Computed values

- monoclinic MnBiCa<sub>2</sub>O<sub>6</sub> (P2<sub>1</sub>/c): r2SCAN ΔH<sub>f</sub> -2.27 eV atom⁻¹
- rhombohedral InY<sub>3</sub>O<sub>6</sub> (R-3): HSE06 ΔH<sub>f</sub> -3.19 eV atom⁻¹
- tetragonal Y<sub>3</sub>CSb (P4/mbm): rev-vdW-DF2 ΔH<sub>f</sub> -0.73 eV atom⁻¹
- spinel CdCr2S4 (Fd-3m): r2SCAN ΔH<sub>f</sub> -1.01 eV atom⁻¹
- beta-niobium oxynitride: HSE06 ΔH<sub>f</sub> -1.84 eV atom⁻¹
- tetragonal Sn<sub>2</sub>Mo (I4/mmm): r2SCAN ΔH<sub>f</sub> 0.17 eV atom⁻¹
- orthorhombic RuZr<sub>3</sub>O (Pnma), NM calculation: r2SCAN ΔH<sub>f</sub> -1.43 eV atom⁻¹
- trigonal GaMoGe (P3<sub>2</sub>12): r2SCAN ΔH<sub>f</sub> -0.14 eV atom⁻¹
- orthorhombic Fe<sub>5</sub>B<sub>2</sub> (Cmmm): r²SCAN+rVV10 ΔH<sub>f</sub> -0.20 eV atom⁻¹
- tetragonal lithium calcium germanate (I-42m): r²SCAN+rVV10 ΔH<sub>f</sub> -2.49 eV atom⁻¹
- trigonal ZnTlLiSe<sub>2</sub> (P3m1): r2SCAN ΔH<sub>f</sub> -0.88 eV atom⁻¹
- orthorhombic PbZr<sub>3</sub>N (Cmcm): r2SCAN ΔH<sub>f</sub> -1.01 eV atom⁻¹
- tetragonal Pd<sub>12</sub>Zr<sub>3</sub>Mg (P4/mmm): r2SCAN ΔH<sub>f</sub> -0.78 eV atom⁻¹
- zincblende zinc(II) oxide: r2SCAN ΔH<sub>f</sub> -1.62 eV atom⁻¹; vs experiment: ZnO (P63mc): formation enthalpy -348.28 kJ/mol, or -1.8048 eV/atom (298.15 K)
- HgCd4S5 (R3m): HSE06 ΔH<sub>f</sub> -0.67 eV atom⁻¹
- monoclinic Hf<sub>3</sub>Sr<sub>2</sub>O<sub>8</sub> (C2/m): PBE0 ΔH<sub>f</sub> -3.47 eV atom⁻¹
- CoO2 (C2/m): r²SCAN+U ΔH<sub>f</sub> -0.86 eV atom⁻¹
- BiMgO3 (P21/c): r2SCAN ΔH<sub>f</sub> -1.74 eV atom⁻¹
- cubic NiNb<sub>3</sub> (Pm-3n): r2SCAN ΔH<sub>f</sub> -0.07 eV atom⁻¹
- orthorhombic WCaSr<sub>2</sub>O<sub>6</sub> (Pmmn): r2SCAN ΔH<sub>f</sub> -2.99 eV atom⁻¹
- Ba4Bi3 (I-43d): r²SCAN+rVV10 ΔH<sub>f</sub> -1.17 eV atom⁻¹
- trigonal Ti<sub>3</sub>MnLi<sub>2</sub>O<sub>8</sub> (P31c): r²SCAN+U ΔH<sub>f</sub> -2.93 eV atom⁻¹
- chalcopyrite AIS: r²SCANh ΔH<sub>f</sub> -0.61 eV atom⁻¹
- hexagonal GaNbScC (P-6m2): r2SCAN ΔH<sub>f</sub> -0.67 eV atom⁻¹